DFT results

crystal; space group; theory; result
MoOF; C2/m; r2SCAN+U+rVV10; "mean Bader charge on molybdenum atoms 1.97 e; mean Bader charge on oxygen atoms -1.19 e; mean Bader charge on fluorine atoms -0.78 e"
C5H12N2S; C2/c; r2SCAN+rVV10; "energy above the convex hull 147 meV/atom; cohesive energy (E_coh) 4.09 eV atom⁻¹; ρ_calc 1.29 g/cc"
NaLiCeF6; P-31c; DFT (r2SCAN); average volume per atom 13.9 Å³ per atom
Ga2Se2S; Cc; hybrid DFT (HSE06); calculated band-gap energy 2.60 eV
Zn2AuGaTe4; I-42m; r2SCAN+rVV10; "electron eff. mass (ab plane) 0.077 m_e; c-axis electron effective mass 0.081 m_e"
Au7Bi2; R-3m; DFT (r2SCAN); "mean Bader charge on gold atoms -0.18 e; mean Bader charge on bismuth atoms 0.64 e"
ScNi5Sb; P4/mmm; DFT (r2SCAN); "R at λ = 450 nm 57 %; R at λ = 550 nm 62 %; R at λ = 633 nm 68 %; R at λ = 650 nm 68 %"
Pd3Si; C2/m; DFT (r2SCAN); "plasma frequency ω_p 2.31 eV; RMS Fermi velocity 4.55 ×10⁵ m/s; product of resistivity and mean free path 44.8 ×10⁻¹⁶ Ω m²; smallest principal plasma frequency 2.09 eV; max. plasma freq. 2.49 eV; ρ × λ (best axis) 41.0 ×10⁻¹⁶ Ω m²"